Compound & Space group & System & Theory & Remark & Result \\
\hline
Li$_{4}$ZrTiO$_{6}$ & No. 5 & - & PBE+U & doubtful: it includes the strain energy of another functional's geometry & mixing enthalpy with respect to C2/c Li$_{2}$ZrO$_{3}$ and C2/c Li$_{2}$TiO$_{3}$ 4.119 meV atom⁻¹ \\
GaAlN$_{2}$(110) & No. 123 & 8.3 Å thick & HSE06@PBE & - & electron affinity 3.0 eV \\
InAlSb$_{2}$(110) & No. 122 & 4.5 Å thick & PBEsol & - & electron affinity 3.8 eV \\
MoPtNi & No. 44 & - & PBE & - & average DOS within approximately ±0.2 eV of the Fermi level 0.673 states/eV per atom; average electron speed at the Fermi level 4.225 10⁵ m/s \\
rutile magnesium fluoride & - & S-on-F substitution, 1 out of 16 & PBE+D3(BJ) & doubtful: it includes the strain energy of another functional's geometry & substitutional energy 6.4 eV \\
WSSe & No. 8 & - & PET-OMat-S+D3(BJ) (machine-learned potential) & - & E$_{form}$ -0.8 eV atom⁻¹ \\
AuCu$_{3}$Sn$_{4}$ & No. 10 & In-on-Sn substitution (next to 2 Au and 4 Cu), 1 out of 16 & PBE & - & average DOS within approximately ±0.4 eV of the Fermi level 0.360 states/eV per atom \\
Be5Hf & P6/mmm & - & PBE & - & cell volume per atom 10 Å^3/atom \\
In$_{2}$MnFeO$_{6}$ & No. 187 & Sn-on-In substitution, 1 out of 6 & r2SCAN & not the ground state & net spin magnetization integrated over the cell 26.05 Bohr magnetons; largest local spin magnetic moment μ$_{spin}$ 3.725 Bohr magnetons \\
WMo$_{3}$N$_{4}$ & No. 187 & neutral Mo vacancy (site 1 of 2), 32 atoms per supercell, pure elements as reference & RPBE & doubtful: it includes the strain energy of another functional's geometry & defect formation energy 0.6 eV \\
ScInN$_{2}$ & No. 123 & - & PBEsol & - & theoretical energy band gap 0.6 eV \\
CuCr$_{2}$Se$_{4}$ & No. 141 & Al-on-Cu substitution, 1 out of 4 & MS2 & doubtful: it includes the strain energy of another functional's geometry & substitutional energy -2.1 eV \\
Ga$_{2}$Al$_{4}$PAs$_{5}$ & No. 156 & Be-on-Al substitution (site 1 of 4), Be doping level: 25% & r2SCAN+D3(BJ) & doubtful & theoretical largest energy gap near the Fermi level 0.926 eV \\
Zr$_{3}$CN$_{2}$(010) & No. 71 & 4.6 Å thick & PBEsol & - & mean distance to the closest neighbouring atom 2.206 Å; film thickness (nucleus to nucleus) 2.366 Å; min. internuclear distance 2.196 Å \\
Ta$_{2}$W$_{2}$Mo(110) & No. 107 & 4.6 Å thick & PBE & - & E$_{vac}$ − E$_{F}$ 4.6 eV \\
Ta$_{2}$F & No. 69 & neutral Ta vacancy, 36-atom supercell & PBEsol & - & mean radial displacement of the defect's first coordination shell (positive outward) 0.122 Å; largest displacement of a host atom 0.371 Å \\
HfZrTi$_{4}$N$_{6}$ & No. 12 & neutral Ti vacancy (site 1 of 2), 24 atoms per supercell, pure elements as reference & r2SCAN+SOC & doubtful: it includes the strain energy of another functional's geometry & defect formation energy 3.2 eV \\
LiBiSeTe(100) & No. 31 & 6.7 Å thick & HSE06@PBE & - & ionization energy 5.2 eV \\
Pb2ZrTiO6 & Amm2 & (010) surface, 16.0 Å film & LDA & - & electron affinity 3.4 eV \\
Hf$_{3}$S$_{5}$Te & - & isolated sheet & r2SCAN+rVV10 & - & ionization energy 5.3 eV \\
PbSnSe2 & - & sheet & PBE & - & average in-plane Young's modulus of the sheet 47.86 N/m \\
TiNbCu$_{4}$(110) & No. 38 & 7.7 Å thick & WC & - & average DOS within approximately ±0.2 eV of the Fermi level 0.752 states/eV per atom \\
Pd$_{2}$GeSi & No. 4 & - & PBEsol & - & average DOS within approximately ±0.2 eV of the Fermi level 0.298 states/eV per atom \\
CrVO3 & R3c & - & LDA & not the ground state & theoretical energy band gap 0.0 eV \\